At the HSE level, a neutral copper vacancy defect (next to 3 Al and 6 Y) in AlCuY in P-62m (27-atom supercell, referenced to the pure elements) (remark: doubtful: it includes the strain energy of another functional's geometry) shows a defect formation energy of 1.01 eV.

According to GGA-PBEsol, a neutral iron vacancy defect in CaFeOSe in Pnma (32-atom supercell, referenced to the pure elements) has a defect formation energy of 0.26 eV.